Computed values

the reaction Ru(cod)(CO)3* → Ru(CO)3* + cod* on Ru(0001) precovered with 1.3 cod per nm² (1.59 nm² cell, cod: 1,5-cyclooctadiene) was studied in r2SCAN+rVV10//rev-vdW-DF2 (remark: the same calculation in rev-vdW-DF2 missed its lab check on clean surfaces' barriers; only an estimate, as no saddle converged), where its apparent activation energy relative to the gas-phase reactant equals -1.82 eV and its transition-state energy relative to that on the clean surface, both referenced to the gas phase equals 0.75 eV. an N-terminated TiN(111) / Hf0.5Zr0.5O2 (001) (monoclinic, space group P21/c) / N-terminated TiN(111) capacitor with shorted electrodes (8 cation planes thick, ordered alloy, clamped to the polar phase's lattice, twofold axis a along the polar phase's long axis, rock-salt TiN strained to fit the film, abrupt single-domain model) was studied in PBEsol with a finer k-mesh on r2SCAN+rVV10 geometries (remark: the same calculation in HSE06 missed its lab check; an electrode reconstructed), where its electron barrier height averaged over both interfaces equals 1.66 eV and its E_F − E_VBM (mean of both interfaces) equals 2.12 eV. The reaction O-H* + SiH2Cl2 → O-SiH2Cl* + HCl (first ligand exchange) on hydroxylated In2O3(111) surface of the bixbyite phase, with 3.4 bridging OH per nm² (lateral cell size 1.78 nm²) was studied in HSE06-D3(BJ)//r2SCAN+rVV10 (remark: not checked against measurements; other bonds change too), where its reaction energy from separated reactants to separated products equals -0.76 eV. As on B's site next to a vacancy of B in cubic BAs (F-43m) (in its lowest form at each charge) was studied in r²SCAN (remark: not checked against measurements), where its lowest eigenvalue of the elastic dipole tensor in charge state 0 (positive for lattice expansion) equals 6.3 eV, its intermediate principal elastic dipole component, charge 0 (sign convention: positive = expansive) equals 10.7 eV and its elastic dipole tensor, max. principal value (q = 0, > 0 for expansion) equals 18.1 eV. Within r²SCAN, Ni on La's site in hexagonal La2O3 (P-3m1) (net spin 5 μB at charge +2 and 4 μB at charge +1) (remark: the same atoms are lower as another defect; the spin is unsure; from an extrapolated curve; such values missed their lab check) is found to have a lattice relaxation energy in charge state +2, starting from the relaxed structure of charge state +1 of 0.44 eV and a Huang–Rhys S of the final charge state +2 after a vertical transition at the geometry of charge state +1 of 12. Within RPBE//r2SCAN+rVV10, the removal of one surface atom as NH3(g) on amorphous Si2N2O with 1.7 NH2, 3.4 OH and 3.4 NH per nm², after adsorbing 3.4 HCl per nm² (1.18 nm² cell) (remark: not checked against measurements; a rebuilt layer, which a real surface needn't reach; an upper bound; one patch of a glass that a learned potential made; the starting surface has a lower form) is found to have an energy of removal at the most favourable site found, using surface ligands where any are needed of 0.80 eV. gaseous Ga(tBu) (name: (tert-butyl)gallium) was studied in G0W0@ωB97X-D3(BJ)//ωB97X-D3(BJ), where its binding energy of occupied level 1 counted down from the HOMO, degenerate levels counted once equals 7.3 eV. Within r²SCAN, bulk GaP (F-43m) in which 1.56% of the gallium sites are occupied by beryllium (impurity density 3.9×10²⁰ cm⁻³) (periodically repeated neutral dopants, lattice constants fixed at the undoped r2SCAN values, no SOC) (remark: not checked against measurements) is found to have an impurity scattering potential for holes (rms matrix element times cell volume) at q = 0.50 Å⁻¹ and 0.20 eV from the valence band edge of 20 eV Å³. The band of the antisymmetric Hf-O stretch of OH bonded to two Hf (mixed with the antisymmetric Hf-N stretch of NH bonded to three Hf; one mode per cell) at the reacting site after the step N-H* + HfCl4 → N-HfCl3* + HCl on amine-functionalized monoclinic HfO2(001) (3.8 bridging NH2 per nm², 3.8 bridging OH per nm²) (A_cell = 1.1 nm²) was studied in r2SCAN+rVV10 (remark: not checked against measurements; the product may have lower forms; less sure, as it couples to atoms that were held), where its infrared band strength per cell for out-of-plane polarisation equals 3.4 km/mol. an N vacancy near the interface of SiO2 on the polar faces of Al0.25Ga0.75N (5.8 Å into the Al0.25Ga0.75N from interface 2, the N face, (000-1), of Al0.25Ga0.75N against SiO2, at a site bonded to 2 Al + 2 Ga) was studied in r²SCAN (remark: one site in one model; one charge is only metastable; includes a wider rearrangement of the stack; the same calculation in HSE06 missed its lab check), where its thermodynamic charge-state transition energy (0/-1) from the valence band top of Al0.25Ga0.75N equals 2.96 eV. An O atom (bonded to 2 Ga and 1 Zn; 2.87 Å from the defect) at an O vacancy with one H 2.5 Å away (charge -1; as H on metal; the missing O was bonded to 2 In and 2 Zn; the metals nearest to the vacant site are In at 1.7 Å, Zn at 1.8 Å, In at 2.1 Å, Zn at 2.3 Å and Ga at 3.4 Å) in a-InGaZnO4 (low density, 5.24 g/cc) was studied in LAK on r2SCAN geometries (remark: such values missed their lab check; a learned potential made the glass; it may ionize in a larger cell; metals trap two of the electrons, and in HSE06 such forms are almost never as stable as charge +1), where its ¹⁷O quadrupole coupling constant (C_Q) equals 4.67 MHz. Within RPBE on r2SCAN geometries, Nb on Zr's site in amorphous Ru50Zr50 (mean over sites) (remark: the same calculation in r2SCAN missed its lab check; a learned potential made the glass; only 1 site gave a value; sites were chosen for an easy hop of the host's atom) is found to have a relative activation energy for vacancy hopping vs Zr (barrier difference less binding) of 0.31 eV.